First-principles data

Si(CH3)(CHCH2)(a) → SiCH3(a) + CH2CH(a), θ-CuAl2(001), Al termination by harmonic transition-state theory on r²SCAN+rVV10//rev-vdW-DF2 (remark: the same calculation in rev-vdW-DF2 missed its lab check on barriers) → log10 kf(200 °C) in s⁻¹ 5.9, log10 kf(300 °C) in s⁻¹ 7.2, log10 kf(400 °C) in s⁻¹ 8.2, log10 kb (s⁻¹ per site, unit coverages) at 300 °C 4.2
H₂O* + Cl* → HCl* + OH* on Si-terminated Mo₅Si₃(110) by harmonic transition-state theory on optB88-vdW//rev-vdW-DF2 (remark: the same calculation in rev-vdW-DF2 missed its lab check on barriers) → log10 of the forward rate constant in s⁻¹ at 200 °C, per site at unit coverages 5.1, log10 of the forward rate constant in s⁻¹ at 300 °C, per site at unit coverages 6.3, log10 of the forward rate constant in s⁻¹ at 400 °C, per site at unit coverages 7.1, log10 kb (s⁻¹ per site, unit coverages) at 300 °C 11.7